First-principles data

Sn4Rb2TeCl8 in I4/m, #87
functional: HSEsol
theoretical direct gap E_g^dir: 2.76 eV
theoretical E_gap with SO coupling: 2.63 eV
mass density: 3.43 g/cc
E_hull (compound itself excluded from the hull): 65 meV/atom

AlInZnGeN4 in I-4, #82
functional: r2SCANh
theoretical direct gap E_g^dir: 2.69 eV
mass density: 5.84 g/cc
E_hull (compound itself excluded from the hull): 26 meV/atom